We ran DFT (PBEsol) on orthorhombic Al$_2$LaLuO$_6$ [Imm2] (remark: doubtful: the cell and its end members may not have kept one structure) and found that its energy of mixing ΔE$_{mix}$ (reference states: LaAlO$_3$ and LuAlO$_3$, both in space group Imma) is 17.93 meV/atom.